compound & space group & case & functional & result \\
\hline
Ge4SeTe3 & Pmc21 & -1.5% biaxial strain in the (001) plane & HSE06 hybrid DFT & computed bandgap 0.5 eV \\
Ag8Sn & I4/mmm & - & GFN1-xTB (tight binding) & elastic stiffness coefficient c$_{44}$ 35.71 GPa; Voigt-Reuss-Hill Poisson ratio ν$_{VRH}$ 0.397; polycrystalline longitudinal sound velocity 4.089 km/s; shear sound speed (polycrystalline) 1.690 km/s; θ$_D$ from elastic constants 215.9 K \\